Calculated properties

* a-SiO2 with a surface OH coverage of 4.1 per nm², reaction O-H* + Ru(tmm)(CO)3 → O-Ru(CO)3(tmm·H)* (Ru(tmm)(CO)3 = tricarbonyl(trimethylenemethane)ruthenium) at a full inhibitor layer of trimethoxy(propyl)silane (bound by Si(nPr)(OMe)3 + H* → SiC5H13O2* + CH4O; 2.8 per nm²), 1.45 nm² cell: r2SCAN+rVV10 (remark: not checked against measurements; from a constrained structure, not a true saddle; one patch of a glass that a learned potential made; the slab has a lower form; the true top may be higher) E_TS relative to the separated reactants 1.87 eV, activation barrier relative to the adsorbed state 2.32 eV, TS energy on the inhibited surface relative to that on the uninhibited surface, each at its best site 1.71 eV